Computed values

Compound, Space group, Method, Real dielectric function ε1(633 nm), Imaginary part of the dielectric function at 633 nm
CuY2, Pnma, r²SCAN, -3.0, 17
C3In2Zr5, R-3m, r²SCAN, 4.8, 18
Y2Pt3AuAl4, P-4m2, r²SCAN, -9.3, 14
HfRu2Y, P4/mmm, r²SCAN, 0.18, 19
Al8C3N4, R-3m, r²SCAN, 4.9, 0.16
NiRu2Sc3, Cmmm, r²SCAN, 1.2, 12
filled skutterudite Fe4GdP12, -, r²SCAN, 23, 10
YPt3Ga2, P6/mmm, r²SCAN, -0.51, 12
CaRh4Sb3Sr2, P-4m2, r²SCAN, 0.68, 15
PdRh, R-3m, r²SCAN, -29, 26
GaLa2Pt4Si3, P-4m2, r²SCAN, -3.4, 12
C5ScTa5, C2/m, r²SCAN, 6.9, 16